Simulation summary

PBEsol+DMFT run on NiSe [P-3m1], sheet, 4 layers finished: largest lasting moment of a d shell in the paramagnet = 0.113 μB, largest instantaneous moment of a d shell = 1.077 μB, mass enhancement of the quasiparticles = 1.341
PBEsol+DMFT run on CrCo₂ intermetallic [Cmcm], (001) face, 3.9 Å thick layer finished: largest lasting moment of a d shell in the paramagnet = 0.669 μB, largest instantaneous moment of a d shell = 2.276 μB, mass enhancement of the quasiparticles = 1.736
PBEsol+DMFT run on niobium tungsten vanadium sulfide (NbWV₂S₈) [Imm2], substitutional P impurity at the S site (P_S) (site 2 of 4), 1 out of 16 finished: largest lasting moment of a d shell in the paramagnet = 0.352 μB, largest instantaneous moment of a d shell = 1.847 μB
PBEsol+DMFT run on Sc₅TiIn₆ intermetallic [Immm] finished: largest lasting moment of a d shell in the paramagnet = 1.236 μB, largest instantaneous moment of a d shell = 1.924 μB
PBEsol+DMFT run on manganese iron germanide (MnFe₆Ge₆) [P6/mmm], substitutional Ga impurity at the Ge site (GaGe) (site 1 of 3), dopant: Ga, 5.56% finished: largest lasting moment of a d shell in the paramagnet = 3.487 μB, largest instantaneous moment of a d shell = 3.642 μB
PBEsol+DMFT run on cesium copper manganese chloride (Cs₂CuMnCl₆) [I4/mmm] (remark: doubtful: differences from other cells or methods may come from unequal k-meshes, smearings or other settings) finished: largest lasting moment of a d shell in the paramagnet = 4.147 μB, largest instantaneous moment of a d shell = 4.221 μB
PBEsol+DMFT run on Mn3ZnC [Pm-3m] finished: largest lasting moment of a d shell in the paramagnet = 1.657 μB, largest instantaneous moment of a d shell = 2.474 μB
PBEsol+DMFT run on tantalum niobium oxide (TaNb₂O₆) [P4₂/mnm], (001) face, 4.4 Å thick layer finished: largest lasting moment of a d shell in the paramagnet = 0.260 μB, largest instantaneous moment of a d shell = 1.438 μB, mass enhancement of the quasiparticles = 1.344